Calculated properties

tetragonal La2Co2GeSi (P4mm); DFT (PBEsol); net magnetization: 0.11 μ_B/atom
antiperovskite Ti3InN, -1% biaxial strain in the (001) plane; r2SCAN+D3(BJ)-ATM+SOC; cell volume per atom: 14.6 Å3/atom
B3 beryllium selenide, +2.4% biaxial strain in the (111) plane; HSE06 hybrid DFT; cell volume per atom: 17.7 Å3/atom
LiScSn2O6 (R3); SevenNet-0+D3(BJ) (machine-learned potential) (remark: without LO-TO splitting); highest Γ-point phonon frequency: 667 cm-1
orthorhombic Mg3ZrSc2Pd6 (Immm); r2SCAN meta-GGA (remark: without LO-TO splitting); highest Γ-point phonon frequency: 273 cm-1
rhombohedral Li3MoO3F3 (R3), -1% biaxial strain in the (0001) plane; DFT (PBEsol); strain energy: 0.912 meV per atom; average in-plane normal stress (+ tensile, − compressive): -1.435 GPa
V4AuCuC2 (P-6m2); SOGGA11; formation energy from the elements: -0.47 eV per atom
SrCaSe4 (C2); OFR2; E_mix (ref. SrSe2 and CaSe2, both C2/c): 1.965 meV per atom
monoclinic RhTeS2 (C2/m); DFT (PBEsol); lowest Γ-point phonon frequency excluding acoustic modes (imaginary reported as negative): 62.53 cm-1
cubic aluminum antimonide, -3% uniaxial strain along [111], other dimensions held; GLLB-SC; computed electronic band gap: 1.67 eV; vs experiment: unstrained AlSb (F-43m): band gap 1.6 eV (300 K)
tetragonal NaCaP (P4/nmm); HSE06 hybrid DFT; formation energy from the elements: -0.77 eV per atom
orthorhombic Sr2AgAuNi2Si4 (C222); r2SCAN meta-GGA; cell volume per atom: 18.2 Å3/atom